DFT results

BaNiF6 (barium nickel fluoride) (space group R-3m, No. 166)
functional: r2SCAN
calculated direct band gap: 2.219 eV

MgAg2SiS4 (space group I-4)
functional: LDA
CBM effective mass: 0.22 m0